Ca2 Ge2 Ni1 (No. 12) was studied in r2SCAN+rVV10, where its theoretical density equals 4.62 g/cm^3, its decomposition energy ΔEd (compound minus competing phases) equals 13 meV per atom, its crystal binding energy relative to isolated atoms equals 4.14 eV per atom and its electronic density of states at the Fermi level N(EF) equals 0.43 per eV per atom.
Within r2SCAN meta-GGA, a (100)-oriented rocksalt manganese mononitride surface (No. 225) is found to have a r²SCAN adsorption energy E_ads of molecularly adsorbed H2O of -0.37 eV.
In replacing Si (InSi) in 6H-carborundum was studied in r2SCAN, against HSE06's band edges, where its EA − EV equals 0.93 eV and its depth ΔE of the deepest defect level from the closer of Ec and Ev equals 0.93 eV.
Within the study of a defect (r2SCAN, against HSE06's band edges, with one trapped carrier's self-interaction removed), Ag replacing Zn (AgZn) in Mg1 Se3 Zn2 (No. 9) is found to have a defect formation energy (DFE) with EF at the center of the band gap, under defect-favoring growth conditions of 0.31 eV.
Cu2 Ge1 Se2 Te1 (No. 44) was studied in r2SCAN meta-GGA, where its net magnetic moment μ equals 0.00 μ_B/atom.
Fe2Be (I4/mmm) was studied in r2SCAN meta-GGA, where its mean formation energy of a set of vacancies equals 1.50 eV.
Bi2 S4 Sn1 (No. 166) was studied in r2SCAN+rVV10, where its shear modulus equals 23 GPa and its Young modulus equals 58 GPa.
Within r2SCAN meta-GGA, Hf1 Mg1 Sb1 (No. 139) is found to have a shear modulus of 41 GPa and a Young modulus of 104 GPa.
Within r2SCAN meta-GGA, interstitial P (P_i) in magnesium tin nitride (No. 33) is found to have a binding energy of a single interstitial P atom of -4.07 eV, a V(host + one P atom) − V(host) of 24.9 Å³ and a net spin moment change of the simulation cell after inserting one phosphorus atom of 1 μ_B.
Al2 Os1 Pa1 (No. 225) was studied in r2SCAN meta-GGA, where its ΔEf equals -0.15 eV per atom.
lanthanum polyphosphate (No. 20) was studied in DD-r2SCANH with spin-orbit coupling, where its bandgap difference (lowest direct − fundamental, DD-r2SCANH) equals 0.00 eV.
The (100) surface of Rb3U4O12 (Im-3m) was studied in r2SCAN meta-GGA, where its ionization potential (IP) equals 2.90 eV.
antiperovskite Mn3SnN (Pm-3m) was studied in r2SCAN meta-GGA (remark: the magnetic order is undecided), where its net magnetic moment μ equals 0.72 μ_B/atom. As measured, it has a saturation moment per atom of 0.396 μB (perovskite, ferromagnetic, per Mn atom).
Within DFT (PBEsol), a (001)-oriented Cu2 Mg1 Si1 Te4 surface (No. 121) is found to have an ionization potential (IP) of 4.75 eV.
CaIn2Se4 (Cccm) was studied in r2SCAN+rVV10, where its V/N equals 27.4 A^3/atom.
A neutral Ga vacancy (VGa) in Dy1 Ga2 Pt1 (No. 63) was studied in r2SCAN meta-GGA (remark: 4f moments left out), where its total magnetic moment difference (cell with one vacancy minus perfect cell) equals 0.00 μ_B.
a (10-1)-oriented Na3 O6 Sb1 Sr2 surface (No. 12) was studied in r2SCAN meta-GGA, where its surface energy per unit area equals 0.68 J/m2.
Within HSE06 hybrid DFT, CaInI3 (Cmcm) is found to have a calculated smallest direct gap of 3.69 eV and a calculated electronic band gap Eg with SOC included of 3.41 eV.
Within r2SCAN meta-GGA, B6 Fe12 Nd1 (No. 166) is found to have a V/N of 10.6 A^3/atom.
Within r2SCAN meta-GGA, a (110)-oriented Ga1 O6 Y3 surface (No. 36) is found to have an ionization potential (IP) of 5.61 eV.
a (10-11)-oriented AlB2-type titanium diboride surface (No. 191) was studied in BEEF-vdW, on RPBE's structures, where its E_ads of CO (BEEF-vdW) equals -1.35 eV.
In3 Mg2 Na3 (No. 189) was studied in r2SCAN+rVV10, where its net magnetic moment μ equals 0.00 μ_B/atom.
Mg1 N2 W1 (No. 194) was studied in r2SCAN meta-GGA, where its bulk elastic modulus equals 279 GPa.
Ag1 In2 Sb1 Te2 (No. 119) was studied in the study of doping limits (r2SCAN, against HSE06's band edges), where its n-type Fermi-level limit below EC equals -0.41 eV and its p-type doping limit relative to the valence band maximum equals 0.17 eV.